Relaxed structures from a DFT study of the aqueous cleavage of the Ga-As bond of Ga(OH)2(H2O)-AsH2 (a cluster model of GaAs) by water; 3 further explicit waters, hydrolysis

They can include metastable forms and fragments. Learned potentials proposed many of the starting structures.

The reactants' complex (1 As, 1 Ga, 14 H and 7 O atoms, singlet), relaxed in B3LYP-D4 in a continuum of water:
23
pbc="F F F"
O -0.822 -1.012 0.671
Ga 0.856 -0.075 1.228
O 0.141 1.402 2.128
O 1.423 0.69 -0.393
As 2.213 -1.715 2.397
O -2.277 0.645 -0.769
O -0.291 -2.559 -1.44
O -1.473 2.878 0.591
O -0.13 -0.006 -2.433
H -0.618 -1.708 -0.018
H -0.214 1.165 2.998
H 2.341 0.444 -0.581
H 0.512 0.3 -1.724
H 2.439 -2.509 1.111
H 3.492 -0.904 2.208
H -2.055 1.513 -0.346
H -1.454 -0.381 0.196
H 0.584 -2.976 -1.416
H -0.172 -1.738 -1.977
H -2.16 3.286 1.138
H -0.896 2.366 1.226
H -1.649 0.558 -1.52
H 0.208 0.335 -3.274

The products' complex (1 As, 1 Ga, 14 H and 7 O atoms, singlet), relaxed in B3LYP-D4 in a continuum of water:
23
pbc="F F F"
O 2.35 1.835 -0.659
Ga 1.011 1.02 0.297
O -0.402 0.944 -1.062
O 1.303 -0.715 0.873
As 1.298 -1.309 -2.906
O -0.945 -2.215 0.875
O 0.26 1.936 1.714
O -2.466 -0.123 0.001
O -2.377 1.587 2.128
H 3.186 1.84 -0.169
H -0.108 0.368 -1.805
H -1.107 -2.512 1.782
H 1.879 -1.186 0.251
H 2.336 -1.053 -3.99
H 2.306 -1.895 -1.927
H 0.886 -2.664 -3.464
H -0.102 -1.685 0.919
H 0.439 2.887 1.658
H -1.396 1.729 2.03
H -2.032 -0.944 0.346
H -1.27 0.523 -0.689
H -2.49 1.176 2.998
H -2.557 0.458 0.799

An intermediate (1 As, 1 Ga, 14 H and 7 O atoms, singlet), relaxed in B3LYP-D4 in a continuum of water:
23
pbc="F F F"
O -0.807 -1.406 -0.017
Ga 0.769 -0.448 0.213
O 2.013 -0.951 -1.069
O 1.345 -0.588 1.971
As 0.032 1.891 -0.229
O 0.997 -0.215 -3.474
O -2.553 -0.299 1.851
O -1.648 -0.524 -2.523
O -0.476 0.795 3.431
H -0.677 -2.364 0.059
H 2.885 -0.563 -0.897
H -0.763 -0.404 -2.932
H 2.246 -0.249 2.084
H 0.669 2.938 0.634
H -1.431 2.153 -0.045
H 1.434 -0.498 -2.627
H 1.231 -0.899 -4.119
H 0.295 2.396 -1.614
H -1.995 -0.739 1.169
H -1.894 0.107 2.456
H -1.437 -0.881 -1.63
H -0.477 0.456 4.339
H 0.244 0.292 2.967
